Simulation summary

- SrPdIn2 (space group No. 63), single aluminum impurity atom: r²SCAN (remark: it replaces In) heat of solution at saturation 0.50 eV, change of volume -3.1 Å³ per solute atom
- Mn3Sn2 (space group No. 62), single aluminum impurity atom: r²SCAN (remark: it replaces Sn) heat of solution at saturation 0.55 eV, change of volume -5.8 Å³ per solute atom, solute moment -0.2 μB
- δ1-molybdenum mononitride, single indium impurity atom: r²SCAN (remark: it replaces Mo) heat of solution at saturation 2.38 eV, change of volume 5.5 Å³ per solute atom
- BaNb7O9 (space group No. 123), single aluminum impurity atom: r²SCAN (remark: it replaces Nb) heat of solution at saturation 1.67 eV, change of volume -5.3 Å³ per solute atom
- NaLuPd6O8 (space group No. 200), single copper impurity atom: r²SCAN (remark: it replaces Pd) heat of solution at saturation 0.00 eV, change of volume -3.8 Å³ per solute atom, solute moment 0.4 μB
- CaAg2Ge2 (space group No. 139), dilute B(Ge) center: r²SCAN heat of solution at saturation 1.85 eV, change of volume -15.4 Å³ per solute atom
- hexagonal tungsten carbide (space group No. 187), dilute Mg(W) center: r²SCAN heat of solution at saturation 3.65 eV, change of volume 1.4 Å³ per solute atom
- Pt7Cu (space group No. 225), single aluminum impurity atom: r²SCAN (remark: it replaces Cu) heat of solution at saturation 0.08 eV, change of volume 1.3 Å³ per solute atom
- boron carbide (B13C2), single silicon impurity atom: r²SCAN (remark: it replaces B) heat of solution at saturation 0.32 eV, change of volume 7.6 Å³ per solute atom
- ScGe (space group Cmcm), dilute Te solute: r²SCAN (remark: it replaces Ge) heat of solution at saturation 1.71 eV, change of volume 10.2 Å³ per solute atom
- DyFeC2 (space group Amm2), dilute Cu solute: r²SCAN (remark: it replaces Fe) heat of solution at saturation 0.50 eV, change of volume 0.6 Å³ per solute atom
- CaF2-type cobalt disilicide, single scandium impurity atom: r²SCAN (remark: it replaces Si) heat of solution at saturation 2.15 eV, change of volume 10.0 Å³ per solute atom
- hexagonal nickel nitride, dilute O(N) center: r²SCAN heat of solution at saturation 1.92 eV, change of volume 2.0 Å³ per solute atom
- L10 NiPt (space group P4/mmm), dilute Rh solute: r²SCAN (remark: it replaces Pt) heat of solution at saturation 0.06 eV, change of volume -1.3 Å³ per solute atom, solute moment 1.0 μB
- Ti4GeSi3 (space group No. 11), single gallium impurity atom: r²SCAN (remark: it replaces Si) heat of solution at saturation 0.17 eV, change of volume 2.8 Å³ per solute atom
- Ni3Sn4 (space group No. 12), single silicon impurity atom: r²SCAN (remark: it replaces Sn) heat of solution at saturation 0.92 eV, change of volume -8.3 Å³ per solute atom
- tetragonal SRO (space group No. 140), single gallium impurity atom: r²SCAN (remark: it replaces Ru) heat of solution at saturation -0.02 eV, change of volume -2.8 Å³ per solute atom
- Ti4GeSi7 (space group I212121), dilute P solute: r²SCAN (remark: it replaces Ge) heat of solution at saturation 0.28 eV, change of volume -4.3 Å³ per solute atom
- 3C-SrIrO3, single silicon impurity atom: r²SCAN (remark: it replaces Ir) heat of solution at saturation 2.27 eV, change of volume -11.7 Å³ per solute atom
- beta-ditantalum nitride, dilute F(N) center: r²SCAN heat of solution at saturation 3.72 eV, change of volume 5.0 Å³ per solute atom
- Pd3B (space group No. 62), dilute O(B) center: r²SCAN heat of solution at saturation 4.21 eV, change of volume 4.4 Å³ per solute atom
- CsCl-type ScAu, single silicon impurity atom: r²SCAN (remark: it replaces Au) heat of solution at saturation 0.51 eV, change of volume -2.2 Å³ per solute atom
- Mo15S19 (space group No. 176), single silicon impurity atom: r²SCAN (remark: it replaces S) heat of solution at saturation 2.17 eV, change of volume 1.4 Å³ per solute atom
- YNi2Al3 (space group No. 191), single scandium impurity atom: r²SCAN (remark: it replaces Y) heat of solution at saturation 0.01 eV, change of volume -5.0 Å³ per solute atom